Calculated properties

Si, Ag substitutional (Ag_Si), charge -2, spin 1/2, about C1 symmetry, nucleus: Si with 4 Si at 2.35 to 2.36 Å, 3.84 Å from the atom with the most spin / HSE06 (remark: the isotropic part lacks core polarization) / ²⁹Si A-tensor principal component of least magnitude -17.4 MHz / intermediate-magnitude principal value of the ²⁹Si hyperfine tensor -17.9 MHz / ²⁹Si A-tensor eigenvalue of greatest magnitude -26.4 MHz
4H-SiC, Ti interstitial (Ti_i), 4H polytype, charge +3, spin 1/2, about Cs symmetry, nucleus: Si with 4 C at 1.77 to 2.04 Å and 1 Ti at 2.31 Å, 2.31 Å from the atom with the most spin, mean of 2 alike / HSE06 (remark: the isotropic part lacks core polarization) / ²⁹Si A-tensor principal component of least magnitude 7.51 MHz / intermediate-magnitude principal value of the ²⁹Si hyperfine tensor 10.9 MHz / ²⁹Si A-tensor eigenvalue of greatest magnitude 11.5 MHz
β-Si3N4 [P63/m], P on Si's site, charge -2, spin 1/2, about C1 symmetry, nucleus: Si with 4 N at 1.72 to 1.75 Å, 2.89 Å from the atom with the most spin, mean of 2 alike / HSE06 (remark: this charge is never the stable one; the isotropic part lacks core polarization) / ²⁹Si A-tensor principal component of least magnitude -30.5 MHz / intermediate-magnitude principal value of the ²⁹Si hyperfine tensor -31.0 MHz / ²⁹Si A-tensor eigenvalue of greatest magnitude -36.6 MHz
α-quartz SiO2 [P3_221], C on the Si site (C_Si), charge -1, spin 1/2, about C1 symmetry, nucleus: Si with 4 O at 1.61 to 1.63 Å, 2.65 Å from the atom with the most spin / HSE06 (remark: this charge is never the stable one; the isotropic part lacks core polarization) / ²⁹Si A-tensor principal component of least magnitude -17.6 MHz / intermediate-magnitude principal value of the ²⁹Si hyperfine tensor -17.8 MHz / ²⁹Si A-tensor eigenvalue of greatest magnitude -24.1 MHz